Computed values

Task: estimate the vdW-DF2 result for tetragonal Mg5Y3 in I4/mmm (on the lattice of Mg5Sc3).
Answer: DOS within ~0.2 eV of E_F 0.763 states/eV per atom

Q: What does DFT (LDA) give for orthorhombic Ag2Sc4BiAsSe4 in C222 (remark: doubtful)?
A: The hole effective mass (harmonic mean over directions) is 3.388 m_e.

Task: estimate the DFT-r2SCAN result for tetragonal RuRh2Zn in I-4m2 (remark: doubtful).
Answer: free-carrier plasma energy averaged over all directions 5.208 eV and intraband plasma frequency ω_p (E ∥ ab) 5.826 eV

Task: estimate the DFT-HSE06 result for tetragonal Cs3AuCl2 in I4/mmm.
Answer: density 4.010 g/cm³, mean NN distance 3.521 Å, unit-cell parameter a 5.068 Å, lattice parameter c 21.50 Å and mean distance d_avg of the 6 nearest atoms from the Cl site 3.570 Å